Computed values

HfZrO4 (Pc), F on O's site next to Ti on Hf's site, polar orthorhombic phase, Hf and Zr in alternate (001) planes, charge +2, spin 1/2, on the O site with 1 Hf and 2 Zr at a mean 2.11 Å, about C1 symmetry, nucleus: Zr with 7 O at 2.02 to 2.36 Å, 2.36 Å from the atom with the most spin by r²SCAN on HSE06 geometries (remark: hardly checked against measurements for such a metal; the isotropic part lacks core polarization; in a test radical the isotropic part was over 25% off the all-electron value) => ⁹¹Zr anisotropic hyperfine coupling constant b (A∥ = a + 2b) -0.63 MHz
m-zirconium(IV) oxide, substitutional Nb impurity at the Zr site adjacent to interstitial F (Nb_Zr–F_i), charge -1, spin 1/2, about C1 symmetry, nucleus: Zr with 7 O at 2.05 to 2.30 Å, 3.38 Å from the atom with the most spin by r²SCAN on HSE06 geometries (remark: hardly checked against measurements for such a metal; the isotropic part lacks core polarization; in a test radical the isotropic part was over 25% off the all-electron value) => ⁹¹Zr anisotropic hyperfine coupling constant b (A∥ = a + 2b) 0.40 MHz